Calculated properties

Task: estimate the r2SCAN result for a neutral K vacancy in K4Ta3BiO12 (Im-3m) (40-atom cell).
Answer: avg. 1NN radial relaxation around the defect (+ outward, − inward) 0.036 angstrom and maximum change in position of a host atom 0.042 angstrom

Task: estimate the HISS result for Ca6O5F(010) surface (C2/m) (film 15.2 angstroms in thickness).
Answer: average DOS within approximately ±0.2 eV of the Fermi level 0.097 states/eV per atom

Task: estimate the HSE06 result for CaAl2Se4(100) surface (I422) (film 14.9 angstroms in thickness).
Answer: computed energy gap 3.69 eV

Task: estimate the r2SCAN result for a Sn_Cu (q = 0) center in Pd2CuSn (P4/mmm) (supercell of 32 atoms).
Answer: average DOS within approximately ±0.4 eV of the Fermi level 0.474 states/eV per atom